Calculated properties

When CsCl-type CoSi is calculated with WC, the electronic DOS in a window of about ±0.4 eV centered on the Fermi energy is 0.685 states/eV per atom, the degree of spin polarisation around E$_{F}$ is -38.70 % and the largest local spin magnetic moment μ$_{spin}$ is 0.521 Bohr magnetons.
We ran PBEsol on CN$_{4}$Nb$_{8}$ in P4/mmm and found that its c$_{33}$ is 518.7 GPa, its c$_{44}$ is 107.2 GPa and its Poisson's ratio (Voigt–Reuss–Hill average) is 0.295.
We ran r²SCAN on the (11-20) surface of SrMg2F6 in P-31m (10.5 Å film) (remark: doubtful: it includes the strain energy of another functional's geometry) and found that its E$_{surf}$ is 0.79 J/m².
When the (110) surface of Hf2Pd3Ag in P4mm (7.3 Å film) is calculated with HSE06, the calculated VBM–CBM gap is 0.00 eV.